Simulation summary

perovskite praseodymium scandium oxide; PBEsol with Hubbard-I f levels (remark: probably, if the other bands' is wider than in PBEsol); calculated electronic gap Eg in the Hubbard-I treatment, where it is closed or a 4f state defines it: 5.5 eV
ErCoSi2 (erbium cobalt silicide) [Cmcm]; PBEsol with Hubbard-I f levels; calculated electronic gap Eg in the Hubbard-I treatment, where it is closed or a 4f state defines it: 0.0 eV